- SnC [C2/m]: PBEsol N(E) within ~0.4 eV of E_F 0.276 states/eV per atom
- Y2Pt3PdGa2 [P3m1], neutral Y-on-Pt antisite (next to 3 Ga, 1 Pd, 3 Pt and 4 Y), periodic cell with 32 atoms: HSE06 N(E) within ~0.4 eV of E_F 0.409 states/eV per atom
- MgZr6N [P-1], Hf atom occupying a Zr lattice site (14-fold site), 1/18 substitution: r²SCAN+SOC N(E) within ~0.4 eV of E_F 0.870 states/eV per atom
- L12 Ni3Sn [Pm-3m], Ir atom occupying a Ni lattice site, 4.17% Ir doping: r²SCAN N(E) within ~0.4 eV of E_F 0.803 states/eV per atom
- MgHfNi4 [F-43m], neutral interstitial H, periodic cell with 24 atoms: LDA N(E) within ~0.4 eV of E_F 0.721 states/eV per atom
- Rh3Pt [I4/mmm]: r²SCAN+D3(BJ) N(E) within ~0.4 eV of E_F 1.427 states/eV per atom
- Zr3In2Al [P4/mmm]: PBEsol N(E) within ~0.4 eV of E_F 0.707 states/eV per atom
- BaZn6Si2 [P4/mmm], Hg substituting for Zn (12-fold site), 1 in 24: HSE12s (remark: doubtful) N(E) within ~0.4 eV of E_F 0.236 states/eV per atom
- auricupride (AuCu3), Na atom occupying a Cu lattice site, 1/24 substitution: r²SCAN N(E) within ~0.4 eV of E_F 0.282 states/eV per atom
- Sc4PSe2S [P2/m], neutral Se-on-P antisite, periodic cell with 32 atoms: r²SCAN+rVV10 N(E) within ~0.4 eV of E_F 0.462 states/eV per atom
- AgGa6Sn [P4/mmm]: LDA N(E) within ~0.4 eV of E_F 0.370 states/eV per atom
- Zr2NbCN2 [P-3m1], Si substituting for C, 25% Si: MS-PBEl N(E) within ~0.4 eV of E_F 0.333 states/eV per atom
- rock-salt TaC: r²SCAN+SOC N(E) within ~0.4 eV of E_F 0.296 states/eV per atom
- Ca2Pt3AgGe4 [P-4m2], neutral Pt vacancy (4-fold site), periodic cell with 30 atoms: TASK N(E) within ~0.4 eV of E_F 0.385 states/eV per atom
- Sr2Rh4AgSn3 [P-4m2], neutral Sn vacancy (4-fold site), periodic cell with 30 atoms: HISS N(E) within ~0.4 eV of E_F 0.267 states/eV per atom
- Rh3In [I4/mmm], Ni atom occupying a Rh lattice site (site 2 of 2), 16.7% Ni doping: LDA N(E) within ~0.4 eV of E_F 1.146 states/eV per atom
- Y2Co3RhB4C2 [C222]: OFR2 N(E) within ~0.4 eV of E_F 0.717 states/eV per atom
- Au6AgSn [P-6m2], neutral Au vacancy (site 2 of 2), 24-atom cell: SOGGA11 (remark: doubtful) N(E) within ~0.4 eV of E_F 0.286 states/eV per atom
- Ca2NiZn7 [P-4m2], neutral Zn vacancy (site 1 of 5), periodic cell with 30 atoms: r²SCAN+rVV10 N(E) within ~0.4 eV of E_F 0.421 states/eV per atom
- NiSnSb [R-3m], In atom occupying a Sn lattice site, 12.5% In doping: PBEsol N(E) within ~0.4 eV of E_F 0.493 states/eV per atom
- Ta2MnSe4 [P-1]: PBEsol N(E) within ~0.4 eV of E_F 0.394 states/eV per atom, max. atomic spin moment m_s 3.871 μB
- Ta4Cr2C3 [P3m1]: WC N(E) within ~0.4 eV of E_F 0.437 states/eV per atom
- FeCo2S4 [I41/amd], Cr atom occupying a Fe lattice site, 1/4 substitution: SOGGA N(E) within ~0.4 eV of E_F 0.721 states/eV per atom
- SrScP [P4/nmm]: r²SCAN+rVV10 N(E) within ~0.4 eV of E_F 0.760 states/eV per atom